Calculated properties

Sr2Bi4Sb (Fmmm, orthorhombic) by r2SCAN+rVV10 → interband ε2 (3 eV) 4.4, interband ε2 (5 eV) 5.4
Ni5Pt6Zn (Cmmm, orthorhombic) by r2SCAN → plasma frequency 5.54 eV, rms Fermi velocity 4.43 ×10⁵ m/s, resistivity times mean free path 9.32 ×10⁻¹⁶ Ω m², lowest plasma frequency 5.13 eV, highest plasma frequency 5.84 eV, resistivity times mean free path along best axis 8.24 ×10⁻¹⁶ Ω m²
MnFe4Ni15 (P4/mmm, tetragonal) by r2SCAN → formation energy -0.15 eV per atom
BaLaAgTe3 (P2_1/m, monoclinic) by r2SCAN+rVV10 shifted to the HSE06 gap → computed onset above band gap 0.81 eV, onset of direct absorption at 10 per μm 2.74 eV, direct absorption at 589 nm 0.89 per μm, efficiency of an ideal solar cell 0.5 μm thick by direct absorption 14.2 %